## diamond cubic Si (Fd-3m), S on Si's site, charge +1, spin 1/2, about Td symmetry, nucleus: Si with 4 Si at 2.35 to 2.36 Å, 4.5 Å from the atom with the most spin, mean of 6 alike
PBEsol on HSE06 geometries results
remark: the isotropic part lacks core polarization
isotropic ²⁹Si hyperfine coupling a: -5.37 MHz
axial ²⁹Si hyperfine coupling b (A∥ = a + 2b): 0.06 MHz

## Cl-covered Si<sub>0.5</sub>Ge<sub>0.5</sub>(100)(2×1) (two Cl per dimer, one on each atom), one impact of a neutral 50 eV Kr atom, incident at 0° to the surface normal, trajectory 0.53 Å from Cl (height 2.0 Å above the top) and 1.22 Å from a top-level Ge, 0 K slab, snapshot at peak projectile force
r2SCAN results
remark: not checked against measurements; one trajectory, not a mean
potential energy (relative to the slab at rest and the projectile far away): 17.07 eV

## hydroxylated β-Ga2O3(010), with 5.8 terminal OH and 5.8 bridging OH per nm², C atom (in CH3O3S; bonded to 3 H and S) of the adsorbed product of the step OH* + MeSO3H → O3SMe* + H2O, coverage 0.73 per nm²
HSE06 ΔSCF on r²SCAN+rVV10 geometries results
remark: not checked against measurements; the product may have lower forms
core-level C 1s binding-energy shift (relative to C bonded to 3 H and S in gaseous MeSO3H): -1.43 eV

## ZnTe (F-43m), As on Te's site, charge -1, no free-carrier scattering, 1e20 defects/cm³
HSE06 (partly with r²SCAN force constants) + T-matrix and Boltzmann transport results
remark: the same calculation in r2SCAN missed its lab check on dopants that give free carriers
lattice thermal conductivity at 300 K (with only the defect's mass change): 16.8 W/(m K)

## clean Ru(10-10), etch step SF6(g) → 2 F (each on 2 Ru) + SF4 (on 1 Ru), where the SF4 is held only through its F, with no bond from its S to the surface (SF6 breaking its S-F bond), A = 0.92 nm² per surface cell
r²SCAN+rVV10 results
remark: r2SCAN+rVV10's magnetism here may be an artefact
F-S distance at the transition state (a bond that the reaction breaks): 1.72 Å
lower bound on the transition state's imaginary frequency: 373 cm-1

## clean Pt(111), O atom (in O2; bonded to O, and to Pt of the surface) of reacted O3 (split into O2 (on Pt) and O (on Pt)), surface concentration Γ = 0.94 nm⁻²
r²SCAN on r²SCAN+rVV10 geometries results
remark: other products may be lower
Bader charge of O (ground state): -0.31 e
Bader charge of O (with the core hole, counting its charge): -0.26 e
adsorbate's gain of Bader electrons with the core hole (which overstates the charge transfer): 0.87

## Ge-O bond rupture in the SiGe-oxide model cluster Ge(OH)<sub>3</sub>-OSiH<sub>3</sub> by the F⁻ anion in aqueous media, 4 additional explicit water molecules, 1 M etchant, associative mechanism
PBE0-D3(BJ)/SMD//B3LYP-D4 results
remark: this method missed its lab check; the change with temperature is unreliable
log10 of the Eyring rate per bond in s⁻¹ (80 °C, 1 mol/L of etchant): 3.3

## [Cd(C<sub>6</sub>H<sub>6</sub>O<sub>7</sub>)(H<sub>2</sub>O)<sub>3</sub>] dissolved in water, distorted octahedral, singlet, ligand bound by 1 alcohol OH and 2 carboxyl O, protonated at carboxyl O and coordinated alcohol O; ligand, in any protonation state: citrate
B3LYP-D4/C-PCM with no outer waters results
O-H bond length of the most positive H: 0.972 Å
zero-point energy: 527.3 kJ/mol
coordination number of Cd: 6

## a-InGaZnO<sub>4</sub> (6.9 OH/nm²), reaction O-H* + ZrCl4 → O-ZrCl3* + HCl (first ligand exchange), lateral cell size 1.16 nm²
rev-vdW-DF2//r²SCAN+rVV10 results
remark: not checked against measurements; one patch of a glass that a learned potential made
reaction energy (from the separated reactants to the separated products, at the best site found): -1.19 eV

## first transition state in the aqueous cleavage of the Si-O bond of Si(OH)F2-OSi(OH)3 (a cluster model of SiO2) by two HF, 3 further explicit waters, etchant at 1 mol/L, its parts already together, associative path; at this point: Si-F forms
ωB97M-V/SMD//B3LYP-D4 results
Si-O Wiberg bond order (bond to the leaving group): 0.72
intrinsic atomic orbital charge on the central Si: 2.04 e
intrinsic atomic orbital charge on the leaving O: -1.02 e
Si-F Wiberg bond order (forming bond): 0.20

## gaseous IrF3(NH2), name: amidotrifluoroiridium
G0W0@ωB97X-D3(BJ)//ωB97X-D3(BJ) results
remark: not checked against measurements
binding energy of occupied level 25 (counted from the highest, with levels of like energy grouped): 27.9 eV
binding energy of occupied level 26 (counted from the highest, with levels of like energy grouped): 28.7 eV
binding energy of occupied level 27 (counted from the highest, with levels of like energy grouped): 35.3 eV
binding energy of occupied level 28 (counted from the highest, with levels of like energy grouped): 36.3 eV
binding energy of occupied level 29 (counted from the highest, with levels of like energy grouped): 37.0 eV

## cadmium(II) telluride, F at the Te position, charge -1, C2v symmetry, local vibrational mode: the highest of 2, an asymmetric Cd-F-Cd stretch
r2SCAN results
harmonic wavenumber: 346 cm-1
harmonic wavenumber (64-site cell, one k-point): 346 cm-1